Computed values

Q: What does rVV10 give for C12H36Cl12O6S6Tc3 (P-1)?
A: The magnetic moment is 0.12 μB/atom.